Calculated properties

Q: What does r2SCAN+rVV10 give for one Re atom on free-standing monolayer 1H-MoS2 with one Mo vacancy (where it lands) (remark: this method missed its lab check)?
A: The atom-to-midplane distance of the sheet is 0.00 Å.

Q: What does r2SCAN+rVV10 give for a Cl atom (in BCl2; bonded to B; one of 2 alike) of reacted BCl3 (split into BCl2 (on Si) and Cl (on Si)) on adsorbate-free Si(100) with buckled Si-Si dimers in a p(2×2) arrangement (coverage 0.85 per nm²) (remark: other products may be lower)?
A: The internuclear distance of the chlorine-boron bond is 1.74 Å and the Δz above the uppermost heavy atom of the adsorbate-free surface is 2.6 Å.